DFT-PBEsol run on AgLi3H8N4 (I-4) finished: conduction-band effective mass = 0.51 m_0
DFT (LDA) run on Ga₃AlAs₄ (gallium aluminum arsenide) (P3m1), at 3 gigapascals finished: conduction-band effective mass = 0.09 m_0
MACE-MPA-0 (machine-learned potential) run on intermetallic LiYCu₄ (F4̄3m) finished: modulus of rigidity (Hill average) = 30.93 GPa, Young's modulus (Voigt–Reuss–Hill average) = 81.31 GPa, C11 = 107.0 GPa, C12 = 56.12 GPa, C44 = 35.23 GPa, νH = 0.315
DFT-PBEsol run on Ca₂AgGe (calcium silver germanide) (Amm2) finished: density of states within about 0.2 eV of the Fermi energy = 0.602 states/eV per atom, mean carrier speed at the Fermi energy = 3.783 10⁵ m/s
DFT (r2SCAN) run on Ti7NiSi8 (Pm) finished: volume per atom = 14.4 Å³/atom
DFT (LDA) run on Mn2SnTiO6 (R3) finished: conduction-band effective mass = 0.43 m_0
PBE0 run on TiSi2O6 (C222) finished: calculated energy band gap = 6.78 eV
PET-OMat-S (machine-learned potential) run on PdCoB (palladium cobalt boride) (Fmmm) (remark: without LO-TO splitting) finished: maximum zone-center phonon frequency (no LO-TO splitting) = 447 cm⁻¹
PBE+D3(BJ) run on W₃MoTe₈ (tungsten molybdenum telluride) (Pm), +2.25% [001] uniaxial strain, lateral dimensions fixed finished: average nearest-neighbor distance ⟨dNN⟩ = 2.747 Å, minimum first-shell distance around Te = 2.712 Å, maximum first-shell bond length around tellurium = 2.821 Å
PET-OMat-S (machine-learned potential) run on Co₃Mn₂S₂ (cobalt manganese sulfide) (R3̄m), under biaxial strain of -1.5% in the (0001) plane finished: volume per atom = 13.6 Å³/atom
DFT-PBE run on Cr₄Zr₄Si₇ (chromium zirconium silicide) (I4/mmm) finished: E_f = -0.64 eV per atom
DFT-PBE run on HfZr3O8 (P-4m2), +0.8% uniaxial strain along [110] finished: conduction-band effective mass = 0.89 m_0
DFT-PBE run on matlockite (PbFCl) (remark: without LO-TO splitting) finished: maximum zone-center phonon frequency (no LO-TO splitting) = 291 cm⁻¹
DFT-PBEsol run on Ag2AuSn (F-43m) finished: E_f = -0.06 eV per atom
DFT (LDA) run on Hf₃SSe₅ (R3), under biaxial strain of -0.5% in the (0001) plane finished: reciprocal of the direction-averaged inverse hole effective mass = 0.245 m_0
HSE06@PBE run on HgClI (P4̄m2) finished: calculated energy band gap = 1.65 eV